First-principles data

monoclinic (P21/c) ZrO2 with Ge on 6.25% of the cation sites and Ti on 6.25% of the cation sites, stress-free, one quasi-random Zr28Ge2Ti2O64 cell by r2SCAN+rVV10 → mean static k value at fixed strain 21.8, smallest principal component of the clamped static dielectric tensor 17.3, intermediate principal clamped static permittivity ε^S 22.5, highest principal static relative permittivity at constant strain 25.6
O vacancy near the interface of amorphous HfO2 on one-layer MoS2, 6.1 Å into the amorphous HfO2 from interface 1, total charge +2, reaction: H in the O vacancy + H on a nearby anion → the vacancy + H2 by r2SCAN+rVV10 (remark: one path at one site in one model; the reactants have a lower arrangement; not checked against measurements) → activation energy of the forward reaction 0.31 eV